Formula & Symmetry & Theory & Computed band gap [eV] \\
\hline
MgLi$_2$SiSe$_4$ & No. 121 & DFT-r2SCAN & 2.81 \\